Simulation summary

| compound | symmetry | theory | net magnetic moment μ [μ_B/atom] |
|---|---|---|---|
| monoclinic CaCl$_5$RbSr | P2$_1$/c | r²SCAN+rVV10 | 0.00 |